DFT results

* Co in P63/mmc, step along [1-210] (that of faces tilted towards (10-10)) on the (10-11) surface, unreconstructed, terrace ending in a close pair of planes, one layer high, from the vicinal (20-21) surface with terraces 8.0 Å wide, lowest-energy edge termination in PBEsol, whose least coordinated atom is Co with 8 neighbours: GGA-PBEsol step relaxation energy per period (unrelaxed minus relaxed) 23 meV, number of extra broken bonds per step period relative to the terraces (2.92 Å cutoff) 0.56, repeat distance along the step 2.45 angstrom, h_step 1.87 angstrom